Calculated properties

- zinc-blende GeSi, Sb_Ge center, ordered structure, +1 charge state, defect concentration 1×10²⁰ cm⁻³, electron-phonon scattering neglected: PBEsol (partly with r²SCAN force constants) + T-matrix and Boltzmann transport (remark: the same calculation in r2SCAN missed its lab check on dopants that give free carriers; the real, disordered material conducts heat much less well) mean phonon-defect scattering rate from the mass change alone (0.5 THz) 0.0057 ns⁻¹, mean phonon-defect scattering rate from the mass change alone (1 THz) 0.11 ns⁻¹, mean phonon-defect scattering rate from the mass change alone (1.5 THz) 0.87 ns⁻¹, mean phonon-defect scattering rate from the mass change alone (2 THz) 8.7 ns⁻¹, mean phonon-defect scattering rate from the mass change alone (3 THz) 22 ns⁻¹, mean phonon-defect scattering rate from the mass change alone (4 THz) 17 ns⁻¹
- B2 ScAg (space group Pm3̄m, #221): DFT-PBEsol (remark: not checked against measurements) squared Drude plasma energy 25.3 eV²
- nickel (space group Fm3̄m, #225), N bound to a monovacancy, ferromagnetic, N coordinated by 5 Ni, including the vacancy formation energy, referenced to NH₃ with H₂ released: r²SCAN on rescaled RPBE geometries (remark: not checked against measurements; this functional tends to overestimate metals' moments) solution energy (without zero-point energy) 3.15 eV, solution energy (with zero-point energy from RPBE) 2.73 eV
- copper (space group Fm3̄m, #225), Sb_Cu at the unstable stacking fault along the 1/6[112̄] slip path on (111): DFT (r2SCAN) Bader charge of Sb (on the site nearest the fault plane) 0.08 e, distance from Sb to its nearest atom (on the site nearest the fault plane) 2.576 Å, Bader charge of Sb (far from the fault) 0.08 e, distance from Sb to its nearest atom (far from the fault) 2.606 Å, relaxation volume (far from the fault) 11.5 Å³
- amorphous 2:1:3 indium-gallium-zinc oxide, H atom (neighbours Zn at 1.71 Å (which has 3 O), Zn at 1.78 Å (4 O), Zn at 2.05 Å (4 O); nearest O at 2.52 and 2.60 Å) at interstitial H (charge 0; as H on metal; nearest metals Zn at 1.7 Å, Zn at 1.8 Å, Zn at 2.1 Å, Zn at 3.5 Å and Ga at 3.5 Å): LAK on r²SCAN geometries (remark: a learned potential made the glass; the structure isn't a minimum in HSE06; this form is never the stable one in HSE06) isotropic ¹H hyperfine coupling 397 MHz, principal ¹H hyperfine value (smallest in size) 395 MHz, principal ¹H hyperfine value (middle in size) 397 MHz, principal ¹H hyperfine value (largest in size) 398 MHz
- 4H-SiC (space group P63mc), interstitial Li, in the lowest form on its migration path: hybrid DFT (HSE06) (remark: a rival form or path lies close; not checked against measurements) relaxation volume (charge +1, Fermi level at the valence band top) 4.6 Å³, relaxation volume (charge +1, Fermi level at the conduction band bottom) 5.0 Å³
- low-density a-InGaZnO₄ model with ρ = 5.24 g·cm⁻³, O atom (bonded to 1 In, 1 Ga and 1 Zn; 2.78 Å from the defect) at an O vacancy holding two H (charge +2; as one H on metal and a hydroxyl; the missing O was bonded to 2 Ga and 2 Zn; nearest metals Ga at 1.8 Å, Ga at 1.9 Å, Zn at 2.6 Å, Zn at 3.4 Å and Zn at 3.6 Å): LAK on r²SCAN geometries (remark: such values missed their lab check; a learned potential made the glass; includes a lasting rearrangement of the glass) quadrupole coupling C_Q of ¹⁷O -5.04 MHz
- Si substituting for Mo at the coincidence interface of tetragonal MoSi2(110) with Si-terminated 3C-SiC(111), interface supercell with 4:9 surface cells, twist 0.1°, SiC strain components -2% and -2.3%, 1 antisite atom per 0.71 nm²: DFT (r2SCAN) (remark: not checked against measurements; an idealized interface, with no sites tried inside the SiC) segregation energy from a substitutional site in bulk MoSi2 (negative if bound) (most stable site) -3.78 eV